Simulation summary

DFT (PBEsol) run on TaHf2Mo3Al2 in C2 (remark: without LO-TO splitting) finished: top optical phonon = 314 cm⁻¹